First-principles data

Q: What does r2SCAN meta-GGA give for BiRu2O6 (space group P-31m)?
A: The volume per atom is 12.8 Å3/atom.

Task: estimate the r²SCAN+rVV10 result for LiGeSbTe3 (space group P3m1).
Answer: volume per atom 27.6 Å3/atom